First-principles data

When an Al–Si defect pair (AlHf–SiHf) in ZrHfO4 [Pc] (polar orthorhombic phase, Hf and Zr in alternate (001) planes, charge 0, spin 1/2, about C1 symmetry, nucleus: Zr with 7 O at 2.05 to 2.32 Å, 3.44 Å from the atom with the most spin) is calculated with r²SCAN on HSE06 geometries (remark: a lower, rearranged state exists; the isotropic part lacks core polarization; in a test radical the isotropic part was over 25% off the all-electron value), the anisotropic component (A∥ − A_iso)/2 of the ⁹¹Zr hyperfine tensor is -0.40 MHz. We ran PBEsol on HSE06 geometries on Cl on O's site next to La on Zr's site in monoclinic ZrO2 [P21/c] (charge -1, spin 1/2, on the O site with 3 Zr at a mean 2.09 Å, about C1 symmetry, nucleus: Zr with 6 O at 2.05 to 2.30 Å and 1 Cl at 2.49 Å, with the most spin) (remark: hardly checked against measurements for such a metal; the orbital term is left out, and may be large; the isotropic part lacks core polarization) and found that its anisotropic component (A∥ − A_iso)/2 of the ⁹¹Zr hyperfine tensor is 8.60 MHz.